compound, space group, case, theory, remark, result
InGaZnO4 in the amorphous phase, -, "O atom (bonded to 1 In and 2 Ga; 3.35 Å from the defect) at interstitial H (charge -1; as a hydroxyl; nearest metals Zn at 2.3 Å, Ga at 2.3 Å, Ga at 2.5 Å, Ga at 2.6 Å and Zn at 2.9 Å)", LAK on r2SCAN geometries, "such values missed their lab check; a learned potential made the glass; it may ionize in a larger cell; metals trap two of the electrons, and in HSE06 such forms are almost never as stable as charge +1", ¹⁷O QCC (C_Q) 5.73 MHz
clean W(110), -, "reaction HfCp(NMe2)3 → C11H22HfN3* + H* (by C-H scission; HfCp(NMe2)3 = (cyclopentadienyl)tris(dimethylamido)hafnium) at a full inhibitor layer of ethanol (bound by EtOH → C2H5O* + ½ H2; 6.7 per nm²), less one molecule per cell,, simulation cell cross-section 1.48 nm²", r2SCAN+rVV10, "the inhibitors move aside, over an unknown barrier; the reference layer relaxed to a lower form", r‡(C–H) for the reacting atoms 1.76 Å; r‡(H–W) for the reacting atoms 1.86 Å; r‡(C–W) for the reacting atoms 2.78 Å
tungsten trioxide, No. 14, "B_W, at the chemical-potential limit giving the lowest formation energy, Δμ(B) = -4.7 eV, Δμ(W) = -5.96 eV (elemental references)", r2SCAN with HSE06 band edges, not checked against measurements, energy of formation for net charge +3 with the electron chemical potential at the VBM 0.53 eV; energy of formation for net charge +2 with the electron chemical potential at the VBM 1.20 eV; energy of formation for net charge 0 with the electron chemical potential at the VBM 4.82 eV; energy of formation for net charge -1 with the electron chemical potential at the VBM 7.01 eV; energy of formation for net charge -2 with the electron chemical potential at the VBM 8.62 eV; energy of formation for net charge -3 with the electron chemical potential at the VBM 10.02 eV
gaseous Ni(CO)2(OH2), -, name: aquadicarbonylnickel, B2GP-PLYP-D3(BJ)//ωB97X-D3(BJ), not checked against measurements; the double hybrid and the other functionals disagree; spin-contaminated, adiabatic electron affinity (anion is a weakly bound complex of fragments) -1.68 eV; E(neutral) − E(anion) at the optimised anion geometry (weakly bound fragments) -0.65 eV